Formula	Space group	Case	Functional	Remark	Result
Ag2Bi	R-3m, No. 166	at the lattice parameters of Ag2In	DFT-PBE	-	DOS near E_F (about ±0.2 eV) 0.306 states/eV per atom; Fermi-surface average of v_F 11.71 10⁵ m/s
FeGa	Pm-3m, No. 221	-	DFT-PBEsol	-	DOS near E_F (about ±0.2 eV) 1.158 states/eV per atom; Fermi-surface average of v_F 2.802 10⁵ m/s; spin polarization near E_F -72.93 %; Hill shear modulus 91.30 GPa; Young's modulus (Voigt–Reuss–Hill average) 237.8 GPa; elastic constant C11 266.6 GPa
HfTiS2Se2	-	sheet	PW91	doubtful	DOS near E_F (about ±0.2 eV) 0.116 states/eV per atom
VMoO5	I4mm	-	DFT-PBEsol	-	DOS near E_F (about ±0.2 eV) 0.287 states/eV per atom
WMoSi4	C2/m, No. 12	+4.5% shear, axes [001] and [010]	revTPSS	-	DOS near E_F (about ±0.2 eV) 0.080 states/eV per atom
SiSn	R3m, No. 160	-2.25% [11-20] uniaxial strain	DFT-PBE	-	DOS near E_F (about ±0.2 eV) 0.111 states/eV per atom; strain energy per atom 2.988 meV/atom; σ_uniaxial (tensile > 0) -1.707 GPa
Ni3Hg2Ga	P4/mmm, No. 123	at the lattice parameters of Ni3Zn2Ga	DFT-r2SCAN	-	DOS near E_F (about ±0.2 eV) 0.426 states/eV per atom
La2NiSiS6	P4/mmm, No. 123	-	DFT (LDA)	-	DOS near E_F (about ±0.2 eV) 0.361 states/eV per atom
Pt2In3Ga	P-4m2, No. 115	+1% [100] uniaxial strain	DFT-PBE	-	DOS near E_F (about ±0.2 eV) 0.412 states/eV per atom; strain energy per atom 0.420 meV/atom; σ_uniaxial (tensile > 0) 0.572 GPa
MoReSSe3	P3m1, No. 156	-	r2SCAN+rVV10	-	DOS near E_F (about ±0.2 eV) 0.418 states/eV per atom; spin polarization near E_F 55.89 %; highest spin moment of any atom 0.781 μB
TaCu	P-6m2, No. 187	-	DFT-r2SCAN	-	DOS near E_F (about ±0.2 eV) 0.598 states/eV per atom; Fermi-surface average of v_F 5.014 10⁵ m/s
Ga5PSb4	R3m	-	DFT-PBE	doubtful	DOS near E_F (about ±0.2 eV) 0.041 states/eV per atom